Calculated properties

| formula | space group | case | experiment | method | remark | specific surface energy [J/m²] |
|---|---|---|---|---|---|---|
| Co4PtNi | P6/mmm | (11-20) surface, 4.0 Å film | - | PET-OMat-S (machine-learned potential) | - | 1.93 |
| Al2O3 | C2/c | (110) surface, 9.3 Å film | Al2O3 (phase not stated): mean surface energy = 0.9 J/m² | sX-LDA | doubtful: it includes the strain energy of another functional's geometry | 1.54 |
| (001) YCo<sub>2</sub>In surface | Pmma, orthorhombic | 14.1 Å thick film | - | PBEsol | - | 0.91 |
| (110) CaY<sub>2</sub>Au<sub>2</sub>CuIn<sub>3</sub> surface | Amm2, orthorhombic | 3.6 Å thick film | - | r²SCAN | - | 1.10 |
| (100) K<sub>4</sub>AgCl<sub>5</sub> surface | I4, tetragonal | 19.1 Å thick film | - | PET-MAD-S 1.6 (machine-learned potential) | - | 0.21 |
| (11-20) Hg<sub>2</sub>Zn<sub>3</sub>SeTe<sub>4</sub> surface | R3m, rhombohedral | 6.5 Å thick film | - | PET-MAD-S 1.6 (machine-learned potential) | - | 0.30 |
| MgZr4Zn | P4/mmm | (110) surface, 8.9 Å film | - | r²SCAN | - | 1.63 |
| (110) RuFeIr<sub>4</sub> surface | Pmmm, orthorhombic | 6.5 Å thick film | - | r²SCAN | doubtful: it includes the strain energy of another functional's geometry | 2.33 |
| (100) Ag<sub>2</sub>Cu<sub>5</sub> surface | I4/mmm, tetragonal | 6.9 Å thick film | - | BLYP | doubtful: it includes the strain energy of another functional's geometry | 1.02 |
| Ag6Al | R-3 | (0001) surface, 9.3 Å film | - | PBEsol | - | 1.04 |
| ScMnPt2 | I4/mmm | (100) surface, 6.1 Å film | - | r²SCAN | - | 1.64 |
| (100) IrCuZnGa surface | I-4m2, tetragonal | 5.7 Å thick film | - | TM | doubtful: it includes the strain energy of another functional's geometry | 2.01 |
| (10-10) HfRhGe surface | P-62m, hexagonal | 11.3 Å thick film | - | PBEsol | - | 2.48 |
| Cu2GeSe2Te | Imm2 | (010) surface, 11.9 Å film | - | PBEsol | - | 0.37 |
| (110) BaYPt<sub>2</sub> surface | P4/mmm, tetragonal | 5.0 Å thick film | - | MS-PBEl | doubtful: it includes the strain energy of another functional's geometry | 0.64 |
| ScZr2Au6 | C2/m | (100) surface, 8.6 Å film | - | r²SCAN | - | 1.82 |
| (110) Heusler Rh<sub>2</sub>CuSn surface | - | 6.5 Å thick film | - | r²SCAN+SOC | doubtful: it includes the strain energy of another functional's geometry | 1.70 |
| (010) Ag<sub>5</sub>SnSe<sub>6</sub> surface | C2/m, monoclinic | 17.3 Å thick film | - | LDA | doubtful: it includes the strain energy of another functional's geometry | 0.66 |
| (100) MgLaCu<sub>2</sub>Al surface | I-4m2, tetragonal | 6.2 Å thick film | - | PBEsol | - | 1.21 |
| TaIr8 | I4/mmm | (100) surface, 8.2 Å film | - | r²SCAN | - | 3.15 |
| (11-20) ScHfN<sub>2</sub> surface | R-3m, rhombohedral | 6.3 Å thick film | - | PBEsol | - | 3.14 |
| (100) dicalcium plumbide surface | Pnma, orthorhombic | 11.0 Å thick film | - | HSEsol | doubtful: it includes the strain energy of another functional's geometry | 0.66 |
| (100) BaMgCuAs<sub>2</sub> surface | I-4m2, tetragonal | 6.3 Å thick film | - | r²SCAN | - | 0.88 |
| (100) CaHf<sub>2</sub>Ir<sub>2</sub> surface | I4/mmm, tetragonal | 6.6 Å thick film | - | vdW-DF-cx | doubtful: it includes the strain energy of another functional's geometry | 2.03 |
| (100) AgBS<sub>2</sub> surface | P2<sub>1</sub>, monoclinic | 13.0 Å thick film | - | PET-OMat-S (machine-learned potential) | - | 0.05 |
| (10-10) Y<sub>2</sub>Zn<sub>6</sub>Ge<sub>3</sub> surface | P-62m, hexagonal | 19.4 Å thick film | - | PET-MAD-S 1.6 (machine-learned potential) | - | 1.14 |
| (11-20) SrCaAu<sub>2</sub>Ga<sub>2</sub> surface | P-3m1, trigonal | 4.6 Å thick film | - | HSE06 | doubtful: it includes the strain energy of another functional's geometry | 0.83 |
| (101) ZrTa<sub>5</sub>Nb<sub>4</sub> surface | P4/mmm, tetragonal | 9.7 Å thick film | - | PET-MAD-S 1.6 (machine-learned potential) | - | 2.50 |
| (111) Sr<sub>2</sub>Ca<sub>6</sub>Ir surface | Fm-3m, cubic | 6.5 Å thick film | - | r²SCAN | - | 0.39 |
| (110) Nb<sub>4</sub>VIr<sub>5</sub> surface | P4/mmm, tetragonal | 6.0 Å thick film | - | HSE06 | doubtful: it includes the strain energy of another functional's geometry | 3.06 |
| HgZn3STe3 | Amm2 | (010) surface, 21.2 Å film | - | HSE06 | - | 0.30 |
| (10-10) Sc<sub>3</sub>Ru<sub>2</sub>IrAl<sub>3</sub> surface | P-62m, hexagonal | 5.9 Å thick film | - | N12 | doubtful: it includes the strain energy of another functional's geometry | 1.94 |